Simulation summary

compound & case & functional & remark & enthalpy at 298 K with respect to the infinitely separated reactants [kJ mol⁻¹] \\
\hline
gas-phase MoOCl3 + Al(C2H5)3 ligand-exchange product complex before dissociation into MoO(C2H5)Cl2 and Al(C2H5)2Cl & doublet & r²SCAN-D4//ωB97X-D3(BJ) & not checked against measurements & -196.1 \\
the reactant complex of the gas-phase abstraction Ir(cod)Cp + OH → Ir(cyclo[CH2CH2CHCHCH2CHCHCH])Cp + H2O & doublet; cod: 1,5-cyclooctadiene & PBE0-D3(BJ)//ωB97X-D3(BJ) & not checked against measurements & -50.5 \\
TaI5···HN(CH3)2 reactant complex on the gas-phase protonolysis pathway to Ta(N(CH3)2)I4 + HI & singlet & ωB97M-V//ωB97X-D3(BJ) & not checked against measurements & -115.0 \\
reactant complex of the gas-phase protolysis Pt(CH3)2(cod) + CH3CH(CH3)OH → Pt(CH3CH(CH3)O)(CH3)(cod) + CH4 & singlet; cod: 1,5-cyclooctadiene & ωB97M-V//ωB97X-D3(BJ) & not checked against measurements & -30.6 \\
the reactant complex of the gas-phase protolysis InF3 + PH3 → In(PH2)F2 + HF & singlet & PW6B95-D3(BJ)//ωB97X-D3(BJ) & not checked against measurements & -80.9 \\
gas-phase Ti(CH3)3I + Al(CH3)3 ligand-exchange product complex before dissociation into Ti(CH3)4 and Al(CH3)2I & singlet & ωB97M-V//ωB97X-D3(BJ) & not checked against measurements & -29.3 \\
pre-reaction complex of the gas-phase protolysis W(NH2)2Br3 + NH3 → W(NH2)3Br2 + HBr & doublet & ωB97M-V//ωB97X-D3(BJ) & not checked against measurements; strong spin-orbit coupling is left out & -105.1 \\
the reactant complex of the gas-phase protolysis Sc(NH2)Br2 + NH3 → Sc(NH2)2Br + HBr & singlet & ωB97M-V//ωB97X-D3(BJ) & not checked against measurements & -136.4 \\
intermediate of the gas-phase ligand exchange Ni(CH2CHCH2)Cp + SiF4 → NiCpF + SiF3CH2CHCH2 & singlet, with both the old and the new bonds & PBE0-D3(BJ)//ωB97X-D3(BJ) & not checked against measurements & 59.5 \\
intermediate of the gas-phase reaction Hf(CH3O)(MeCp)2(CH3) + HOSiH2OSiH2OH → Hf(OSiH2OSiH2OH)(CH3O)(MeCp)(CH3) + MeCpH & singlet, whose only reacting bonds are the old H-O and the new H-C; path: direct proton transfer from the second OH; second reactant: a molecular model of a pair of neighbouring silanols; surface modeled: silica; MeCpH: 1-methylcyclopentadiene & ωB97M-V//ωB97X-D3(BJ) & not checked against measurements & -65.2 \\
pre-reaction complex of the gas-phase protolysis RhClI2 + HI → RhI3 + HCl & singlet & PBE0-D3(BJ)//ωB97X-D3(BJ) & not checked against measurements; a ground state's spin is unsure & -51.0 \\
pre-reaction complex of the gas-phase insertion TiBr4 + SiHCl → Ti(SiHBrCl)Br3 & singlet & PBE0-D3(BJ)//ωB97X-D3(BJ) & not checked against measurements & -78.5 \\
intermediate of the gas-phase ligand exchange AlH(CH3CH(CH3)O)(CH3) + BH3 → AlH2(CH3CH(CH3)O) + BH2CH3 & singlet, with both the old and the new bonds & PW6B95-D3(BJ)//ωB97X-D3(BJ) & not checked against measurements & -131.5 \\
pre-reaction complex of the gas-phase protolysis Sn(NH2)3Cl + NH3 → Sn(NH2)4 + HCl & singlet & r²SCAN-D4//ωB97X-D3(BJ) & not checked against measurements & -31.6 \\
reactant-side complex (gas-phase ligand exchange, TaF5 + Ga(CH3)3 → Ta(CH3)F4 + Ga(CH3)2F) & singlet & ωB97M-V//ωB97X-D3(BJ) & not checked against measurements & -28.2 \\
intermediate of the gas-phase oxidative addition IrCp + CH4 → IrH(CH3)Cp & triplet, with both the old and the new bonds & r²SCAN-D4//ωB97X-D3(BJ) & not checked against measurements; strong spin-orbit coupling is left out & -83.3 \\
reactant-complex minimum on the gas-phase potential energy surface for Si(OCH3)3(CH2CH2CH3) + SiCl(OSiH3)3 → SiCl(OCH3)2(CH2CH2CH3) + Si(OCH3)(OSiH3)3 & singlet; second reactant: a molecular model of a chloride; surface modeled: silica & PW6B95-D3(BJ)//ωB97X-D3(BJ) & not checked against measurements & -39.8 \\
reactant complex of the gas-phase ligand exchange Ir(acac)3 + BH3 → IrH(acac)2 + BH2OC(CH3)(CHC(CH3)(O)) & singlet; acac: acetylacetonate & r²SCAN-D4//ωB97X-D3(BJ) & not checked against measurements & -60.5 \\
post-reaction complex of the gas-phase protolysis RhF6 + (CH3)2NNH2 → Rh(CH3N(CH3)NH)F5 + HF & quartet & PBE0-D3(BJ)//ωB97X-D3(BJ) & not checked against measurements & -364.4 \\
intermediate of the gas-phase reaction Hf(CH3)2Cp2 + SiCl(OSiH3)3 → Hf(CH3)2CpCl + Si(OSiH3)3(cyclo[CHCHCHCHCH]) & singlet, whose only reacting bonds are the old Hf-C and the new Si-C; second reactant: a molecular model of a chloride; surface modeled: silica & r²SCAN-D4//ωB97X-D3(BJ) & not checked against measurements & 121.0 \\
product complex of the gas-phase ligand exchange Al(CH3CH(CH3)O)(CH3)2 + In(CH3)3 → Al(CH3)3 + In(CH3CH(CH3)O)(CH3)2 & singlet & PW6B95-D3(BJ)//ωB97X-D3(BJ) & not checked against measurements & -102.5 \\
pre-reaction complex of the gas-phase protolysis Ta(OH)3F2 + H2O → Ta(OH)4F + HF & singlet & PBE0-D3(BJ)//ωB97X-D3(BJ) & not checked against measurements & -54.8 \\
an intermediate of the gas-phase ligand exchange Sc(Me-amd)Cp2 + SiH2Cl2 → ScCp2Cl + SiH2ClN(C(CH3)(NCH3))(CH3) & singlet, with both the old and the new bonds; Me-amd: N,N'-dimethylacetamidinate & r²SCAN-D4//ωB97X-D3(BJ) & not checked against measurements & 0.1 \\
the reactant complex of the gas-phase protolysis RhClF2 + HF → RhF3 + HCl & triplet & ωB97M-V//ωB97X-D3(BJ) & not checked against measurements & -54.3 \\
GaF3···CH3C(O)OH reactant complex on the gas-phase protonolysis pathway to Ga(CH3C(O)O)F2 + HF & singlet & PBE0-D3(BJ)//ωB97X-D3(BJ) & not checked against measurements & -156.7 \\
intermediate in the gas-phase protonolysis reaction RhF6 + HCl → RhClF5 + HF & quartet, whose only reacting bonds are the old Rh-F and the new H-F & r²SCAN-D4//ωB97X-D3(BJ) & not checked against measurements & -6.1 \\
gas-phase Hf(CH3O)2(CH3)2 + Al(CH3)3 ligand-exchange product complex before dissociation into Hf(CH3O)(CH3)3 and Al(CH3O)(CH3)2 & singlet & ωB97M-V//ωB97X-D3(BJ) & not checked against measurements & -138.3 \\
the reactant complex of the gas-phase ligand exchange Pt(CH2CHCH2)2 + Si2H6 → PtH(CH2CHCH2) + CH2CHCH2SiH2SiH3 & singlet & PBE0-D3(BJ)//ωB97X-D3(BJ) & not checked against measurements & -41.1 \\
reactant complex of the gas-phase ligand exchange PtH2(MeCp)(CH3) + AlH3 → PtH3(MeCp) + AlH2(CH3) & singlet & PW6B95-D3(BJ)//ωB97X-D3(BJ) & not checked against measurements & -63.8 \\
the product complex of the gas-phase silylation NbBr5 + Si2Cl6 → Nb(SiCl3)Br4 + SiBrCl3 & singlet & r²SCAN-D4//ωB97X-D3(BJ) & not checked against measurements & 11.0 \\
the reactant complex of the gas-phase protolysis Sc(MeCp)3 + HCOOH → Sc(HCOO)(MeCp)2 + MeCpH & singlet; MeCpH: 1-methylcyclopentadiene & r²SCAN-D4//ωB97X-D3(BJ) & not checked against measurements & -71.4 \\
pre-abstraction complex for ZrF4 + SiCl3 → ZrF3 + SiCl3F (gas phase) & doublet & r²SCAN-D4//ωB97X-D3(BJ) & not checked against measurements & -19.5 \\